* α-quartz SiO2(0001) with 9.7 geminal silanols per nm², C atom (in C12H31N4W; bonded to N and 3 C; one of 2 alike) of reacted W(NtBu)2(NMe2)2 (turned into C12H31N4W (with H from the slab, on O)), coverage 0.70 per nm²: HSE06 ΔSCF on r²SCAN+rVV10 geometries (remark: not checked against measurements; other products may be lower) core-level C 1s binding-energy shift (relative to C bonded to N and 3 C in gaseous W(NtBu)2(NMe2)2) 0.29 eV